Computed values

ωB97M-V//r²SCAN+rVV10 run on SiH2I2 adsorbed on bare Si(100), with buckled dimers (p(2×2)), coverage 0.85 per nm², reacted: split into SiH2I (on Si) and I (on Si), 1 I-Si bond opened (remark: the same calculation in r2SCAN+rVV10 missed its lab check; other products may be lower) finished: reactive adsorption energy from the gas (negative if exothermic) = -3.18 eV